Mo₂WRu₃Ni₆ (space group C2/m), -3.6% biaxial strain in the (001) plane / HISS / average DOS within approximately ±0.4 eV of the Fermi level: 0.478 states/eV per atom / energy difference ΔE with respect to the unstrained lattice: 65.67 meV atom⁻¹ / average in-plane stress (tensile positive): -26.01 GPa
HfTiTe4 (space group I-4m2) / SCAN+rVV10 / average DOS within approximately ±0.4 eV of the Fermi level: 0.529 states/eV per atom
Ta₈Co₃Si (space group P422) / PBEsol / average DOS within approximately ±0.4 eV of the Fermi level: 0.902 states/eV per atom / G_Hill: 94.95 GPa / E_VRH: 251.1 GPa / maximum zone-centre vibrational frequency of the computational cell: 403.9 cm-1 / formation energy referenced to the I4/mcm phases of Ta₂Si and Ta₂Co: -5.202 meV atom⁻¹ / VRH Poisson's ratio: 0.322
BaCaAg₄Sn₄ (space group Cmmm) / WC / average DOS within approximately ±0.4 eV of the Fermi level: 0.372 states/eV per atom
La3Zn3SiGe2 (space group R32) / LDA / average DOS within approximately ±0.4 eV of the Fermi level: 0.663 states/eV per atom / formation energy referenced to the P6̄m2 phases of LaZnSi and LaZnGe: -0.637 meV atom⁻¹
PtTeS (space group P3m1) / LDA / average DOS within approximately ±0.4 eV of the Fermi level: 0.306 states/eV per atom
LaCuAlGa2 (space group Fmm2) / r2SCAN / average DOS within approximately ±0.4 eV of the Fermi level: 0.310 states/eV per atom / maximum zone-centre vibrational frequency of the computational cell: 313.7 cm-1 / formation energy referenced to the I4mm phases of LaCuGa₃ and LaCuAl₃: 26.14 meV atom⁻¹
TiMoCN (space group P31m), on the lattice of HfMoCN / PBEsol / average DOS within approximately ±0.4 eV of the Fermi level: 0.486 states/eV per atom
Ta₄Ni₅Ir₃ (space group C2/m) / r2SCAN / average DOS within approximately ±0.4 eV of the Fermi level: 0.791 states/eV per atom / maximum zone-centre vibrational frequency of the computational cell: 237.8 cm-1 / formation energy referenced to the Cmmm phases of TaIr₂ and TaNi₂: 6.724 meV atom⁻¹
NbVN₂ (space group Pmm2), 3 + 3 superlattice / HSE06 / average DOS within approximately ±0.4 eV of the Fermi level: 0.090 states/eV per atom
La₃Zn₂ (space group I4/mmm) / WC / average DOS within approximately ±0.4 eV of the Fermi level: 1.106 states/eV per atom
magnetite (Fe3O4) (space group Fd-3m) / WC / average DOS within approximately ±0.4 eV of the Fermi level: 1.172 states/eV per atom / spin polarization ratio near the Fermi energy: -22.15 % / largest single-site spin moment (m_max): 3.562 Bohr magnetons; vs experiment: ordered moment 3.7 μB (powder, for Fe, 298 K, B (octahedral) site, room temperature uncertain)